Simulation summary

PET-OMat-S (machine-learned potential) predicts that gamma-VH₂ (#225) ((001) in-plane biaxial strain of -0.5%) has an E_strained − E_unstrained of 0.251 meV/atom and a direction-averaged in-plane stress σip (positive for tension) of -1.291 GPa.